Hf3ZrRh2 (No. 99) by PET-MAD-S 1.6 (machine-learned potential) -> mean atomic volume 18.9 Å³/atom
LiYPdGe (No. 216) by BEEF-vdW -> elastic stiffness constant C44 48.64 GPa, Voigt-Reuss-Hill Poisson ratio ν_VRH 0.321, polycrystalline longitudinal elastic wave velocity v_l 4.449 km/s, isotropic aggregate V_S 2.284 km/s, Debye temperature from elastic wave velocities 292.8 K